crystal  space group  system  functional  result
PbSi2Ge3  C222  under biaxial strain of -1.5% in the (010) plane  GGA-PBE  maximum distance from Pb to its first-shell neighbors 2.680 Å; strain along the (010) plane normal 1.181 %
CaPb2Zr3O9  Amm2  uniaxial strain ∥ [010]: +2%  GGA-PBEsol  maximum distance from Pb to its first-shell neighbors 2.324 Å; avg. transverse strain ε_T -0.647 %
Sn2PbSi5  Pm  under biaxial strain of +2.4% in the (001) plane  GGA-PBE  maximum distance from Pb to its first-shell neighbors 2.915 Å; strain along the (001) plane normal -1.072 %
PbRuO4  Cmmm  at 4 GPa  GGA-PBE  maximum distance from Pb to its first-shell neighbors 2.230 Å; volume strain ε_V -2.874 %
Pb2TiSnO6  Pmm2  under biaxial strain of +1.5% in the (001) plane  GGA-PBEsol  maximum distance from Pb to its first-shell neighbors 2.921 Å; strain along the (001) plane normal -1.608 %
Pb2BiNbO6  Pmm2  at 2 GPa  r2SCAN+rVV10  maximum distance from Pb to its first-shell neighbors 2.797 Å; volume strain ε_V -3.162 %
cotunnite (PbCl2)  -  -  r²SCAN  maximum distance from Pb to its first-shell neighbors 3.124 Å
Ba3Ti2PbO9  Amm2  at 16 GPa  GGA-PBE  maximum distance from Pb to its first-shell neighbors 2.122 Å; volume strain ε_V -9.414 %
PbZrO3  Amm2  -  GGA-PBEsol  maximum distance from Pb to its first-shell neighbors 2.639 Å
AuHgPbP2  Cm  -3.6% uniaxial strain along [001]  GGA-PBEsol  maximum distance from Pb to its first-shell neighbors 3.781 Å; avg. transverse strain ε_T 1.235 %
Pb3Zr2TiO9  Amm2  under biaxial strain of -4.5% in the (100) plane  r²SCAN  maximum distance from Pb to its first-shell neighbors 2.709 Å; strain along the (100) plane normal 3.704 %
PbZnSeTe  Fmmm  -  GGA-PBEsol  maximum distance from Pb to its first-shell neighbors 2.923 Å
Pb3SnS2Se2  Pmmm  -  GGA-PBE  maximum distance from Pb to its first-shell neighbors 3.082 Å
Pb3Se2Te  Immm  uniaxial strain ∥ [010]: -0.8%  GGA-PBE  maximum distance from Pb to its first-shell neighbors 3.263 Å; avg. transverse strain ε_T 0.063 %
PbSiGe2  Pmm2  -  GGA-PBEsol  maximum distance from Pb to its first-shell neighbors 2.677 Å
Na2Au2PbGe  Cm  under biaxial strain of +1.5% in the (001) plane  GGA-PBE  maximum distance from Pb to its first-shell neighbors 2.952 Å; strain along the (001) plane normal -1.585 %